At the r²SCAN level, Pt2ScSn2Ta (No. 122) shows a magnetization M of 0.00 μB per atom. At the r2SCAN linear response level, FeO4Sb (No. 113) (transition: Néel) shows a paramagnetic Curie temperature θp from linear-response theory of -577 K. At the r2SCAN+rVV10 level, Br6Ca2Th (No. 11) shows an enthalpy of formation of -2.04 eV/atom. At the r²SCAN level, Al2Ta3 (No. 127) shows a mean atomic volume of 16.8 Å^3/atom. According to GGA-PBE, SbAsO3 (P21/c) has a mean atomic volume of 20.9 Å^3/atom. According to r²SCAN, MgScS2 (P-3m1) has a magnetization M of 0.00 μB per atom. According to GGA-PBE, BeB2C2 (I-42d) has a shear modulus of 286 GPa and a Young's modulus (Y) of 641 GPa. According to r²SCAN, B6Lu3Os8 (No. 69) has a mean atomic volume of 13.2 Å^3/atom. At the r2SCAN+rVV10 level, LiHC2O4·H2O (P1) shows a ρ of 1.95 g/cc, a decomposition energy (negative if stable) of 40 meV/atom and a cohesive energy per atom of 4.81 eV/atom. According to r2SCAN+rVV10, C7K2N10 (No. 1) has a bulk modulus K of 42 GPa. At the r2SCAN with independent particles and HSE06's gap, where absorption reaches 1 per μm level, Ba2InLaSe5 (No. 36) (gap: HSE06, wavelength: 589, thickness: 500) shows a threshold energy hν for an absorption coefficient of 1 per micron of 2.08 eV. At the GGA-PBE level, Nb4Ti (No. 139) shows a magnetization M of 0.00 μB per atom.